Computed values

GGA-PBE gives tetragonal aluminum gallium phosphide (AlGaP2) in P-4m2 a highest zone-centre vibration of the computed cell of 423.5 cm⁻¹ and an energy of mixing from GaP and AlP in the F-43m structure of 3.082 meV/atom.

MACE-MPA-0 (machine-learned potential) predicts that orthorhombic K4BiSbO5 in Amm2 has a highest zone-centre vibration of the computed cell of 678.7 cm⁻¹.

PET-OMat-S (machine-learned potential) gives orthorhombic hafnium zirconium tin sulfide (HfZrSn2S8) in C222 a highest zone-centre vibration of the computed cell of 378.4 cm⁻¹.

r²SCAN gives tetragonal cesium potassium sodium selenide (CsKNa2Se2) in P-4m2 a highest zone-centre vibration of the computed cell of 162.3 cm⁻¹.

bond-order (force field) predicts that tetragonal Cd2TeSe in P-4m2 has a highest zone-centre vibration of the computed cell of 218.4 cm⁻¹ and an energy of mixing from CdTe and CdSe in the F-43m structure of 8.488 meV/atom.

PET-OMat-S (machine-learned potential) gives cubic scandium indium nitride (ScIn3N4) in Pm-3m a highest zone-centre vibration of the computed cell of 473.9 cm⁻¹ and an energy of mixing from ScN and InN in the Fm-3m structure of 49.96 meV/atom.

GGA-PBE gives a 2D sheet of Hf4PtS8TeSe a highest zone-centre vibration of the computed cell of 326.4 cm⁻¹.

PET-MAD-S 1.6 (machine-learned potential) predicts that InSn3 in Fm-3m has a highest zone-centre vibration of the computed cell of 91.35 cm⁻¹.

GGA-PBEsol gives thortveitite-type zinc pyrovanadate a highest zone-centre vibration of the computed cell of 896.5 cm⁻¹.

GFN1-xTB (tight binding) gives orthorhombic tin silicide (SnSi) in Cmc21 a highest zone-centre vibration of the computed cell of 361.7 cm⁻¹ and an energy of mixing from Si and Sn in the P63/mmc structure of 220.7 meV/atom.

DFT-LDA predicts that CuAu-ordered GaAlAs2 in P-4m2 has a highest zone-centre vibration of the computed cell of 376.3 cm⁻¹.

PET-MAD-S 1.6 (machine-learned potential) gives cubic aluminum indium nitride (Al3InN4) in Pm-3m a highest zone-centre vibration of the computed cell of 760.8 cm⁻¹ and an energy of mixing from AlN and InN in the Fm-3m structure of 243.0 meV/atom.